MACE-MPA-0 (machine-learned potential) predicts that Al substituting for Hf in HfSnS4 [#74] (substitution level 1/4) has a substitution energy E_sub of 2.63 eV.

GGA-PBEsol gives Mn substituting for Ge in thortveitite-type Sc2Ge2O7 (substitution level 1/6) a theoretical width of the largest electronic gap close to E_F of 0.751 eV and a theoretical energy gap between occupied and unoccupied states of 0.751 eV.

PBEsol+DMFT predicts that the (010) surface of TiCo3Al2 [Cmmm] (6.1 Å film) has a largest screened d-shell local moment in the paramagnetic phase of 0.208 Bohr magnetons, a largest instantaneous d-shell magnetic moment of 1.603 Bohr magnetons and a m*/m_band of 1.354.

vdW-DF2 predicts that a neutral S vacancy in MgCdSTe [Pmm2] (32-atom cell) has a theoretical width of the largest electronic gap close to E_F of 1.084 eV and a theoretical energy gap between occupied and unoccupied states of 1.084 eV.